DFT results

We ran HSE06@PBE on the (11$\bar{2}$0) face of rhombohedral AgF$_2$H [R$\bar{3}$m, rhombohedral] (slab thickness = 5.5 Å) and found that its electron affinity is 3.46 eV.
We ran r2SCAN meta-GGA on hexagonal VB$_2$ and found that its lattice constant a is 2.988 Å and its lattice constant c is 3.016 Å. When it is measured, a = 3, c = 3.1 Å (hexagonal).
We ran WC on the (010) face of monoclinic BaPd$_2$SnSb [P2$_1$/m, monoclinic] (slab thickness = 4.7 Å) and found that its density of states within about 0.2 eV of the Fermi level is 0.812 states/eV per atom.
We ran HISS on a neutral iron-site vacancy in cubic ordered FeGa$_{0.5}$Al$_{0.5}$ [Fm$\bar{3}$m, cubic] (32-atom supercell) (remark: doubtful: the run may have ended in a false, metastable or unconverged electronic or spin state) and found that its density of states within about 0.4 eV of the Fermi level is 0.243 states/eV per atom, its spin polarisation near the Fermi level is -17.56 %, its net spin moment of the cell is 34.51 μB and its largest spin moment on one atom is 2.627 μB.